Task: estimate the optB86b-vdW on r2SCAN geometries result for Rh on Ta's site in TaC (Fm-3m) (remark: not checked against measurements).
Answer: solution energy of Rh relative to bulk Rh and bulk Ta 3.76 eV

Task: estimate the PBEsol on r2SCAN geometries result for a Bi_Cu center in copper dialuminide (I4/mcm, No. 140) (remark: not checked against measurements).
Answer: solution energy of Bi relative to bulk Bi and bulk Cu 3.24 eV

Task: estimate the PBEsol on r2SCAN geometries result for a single interstitial Rh atom in a-La2O3 (charge -1, Fermi level at mid-gap, mean over cells' lowest sites) (remark: not checked against measurements; a learned potential made the glass; the glass settled further in some cells).
Answer: formation energy in the Rh-rich limit (bulk Rh reference) 1.90 eV and insertion energy relative to an isolated Rh atom -4.77 eV

Task: estimate the r2SCAN+rVV10 on rescaled r2SCAN geometries result for S trapped at a vacancy of Ni in Ni3Al (Pm-3m) (S next to 8 Ni and 4 Al, including the vacancy's formation, S taken from H2S with release of H2, removed Ni referred to the pure element) (remark: not checked against measurements; run without spin, though r2SCAN would give the crystal moments).
Answer: solution energy without ZPE correction 0.34 eV and ΔE_sol (with r2SCAN ZPE correction) 0.23 eV

Q: What does PBEsol on r2SCAN geometries give for Co-site vanadium in cobalt disilicide (Fm-3m, No. 225) (remark: not checked against measurements)?
A: The solution energy of V relative to bulk V and bulk Co is 2.46 eV.

Task: estimate the PBEsol on rescaled r2SCAN geometries result for interstitial Br in OsAl (Pm-3m) (most stable site, Br next to 2 Al and 4 Os, Br taken from Br2 gas) (remark: not checked against measurements; the small cell strains the interstitial, raising its energy).
Answer: solution energy without ZPE correction 7.77 eV and ΔE_sol (with r2SCAN ZPE correction) 7.81 eV

Task: estimate the DFT-r2SCAN result for a Zn_i center in rhodium silicide (Pnma, No. 62) (remark: not checked against measurements).
Answer: Zn defect formation energy (reference: elemental bulk Zn) 2.47 eV

Task: estimate the DFT-r2SCAN result for Sb on Ti's site in TiAl3 (I4/mmm) (remark: not checked against measurements).
Answer: solution energy of Sb relative to bulk Sb and bulk Ti 3.86 eV

Q: What does r2SCAN+rVV10 on rescaled r2SCAN geometries give for Cl trapped at a vacancy of Ta in Ta2AlC (P63/mmc) (Cl next to 3 Al and 1 Ta, including the vacancy's formation, Cl taken from HCl with release of H2, removed Ta referred to the pure element) (remark: not checked against measurements)?
A: The solution energy without ZPE correction is 4.70 eV and the ΔE_sol (with r2SCAN ZPE correction) is 4.70 eV.

Task: estimate the RPBE on r2SCAN geometries result for a Mn_Nb center in diniobium nitride (P-31m, No. 162) (remark: not checked against measurements).
Answer: solution energy of Mn relative to bulk Mn and bulk Nb 1.45 eV

Task: estimate the optB86b-vdW on r2SCAN geometries result for a Ga_i center in divanadium nitride (P-31m, No. 162) (remark: not checked against measurements).
Answer: Ga defect formation energy (reference: elemental bulk Ga) 4.88 eV

Task: estimate the PBEsol on r2SCAN geometries result for Cd on N's site in TiTaN2 (I41/amd) (an ordered alloy) (remark: not checked against measurements).
Answer: dissolution energy of Cd with bulk Cd and N2 as reference states 9.97 eV

Q: What does DFT-r2SCAN give for P trapped at a vacancy of Al in Mo3Al (Pm-3n) (P next to 12 Mo, including the vacancy's formation, P taken from P2 gas, removed Al referred to the pure element) (remark: not checked against measurements)?
A: The solution energy without ZPE correction is -0.78 eV and the ZPE-corrected solution energy is -0.76 eV.

Q: What does optB86b-vdW on r2SCAN geometries give for a Mo_V center in vanadium mononitride (P-6m2, No. 187) (remark: not checked against measurements)?
A: The solution energy of Mo relative to bulk Mo and bulk V is 1.19 eV.

Task: estimate the PBEsol on r2SCAN geometries result for an Y_Al center in scandium trialuminide (Pm-3m, No. 221) (rich limits set by the pure elements or spontaneous vacancies, ignoring other compounds) (remark: not checked against measurements).
Answer: heat of solution of bulk yttrium at the Al-rich limit 1.74 eV and heat of solution of bulk yttrium at the Sc-rich limit 1.11 eV

Task: estimate the optB86b-vdW on r2SCAN geometries result for a Pt_Ni center in dinickel silicide (Pnma, No. 62) (the lowest of the inequivalent sites, rich limits set by the pure elements or spontaneous vacancies, ignoring other compounds) (remark: not checked against measurements).
Answer: heat of solution of bulk platinum at the Ni-rich limit 0.13 eV and heat of solution of bulk platinum at the Si-rich limit -0.68 eV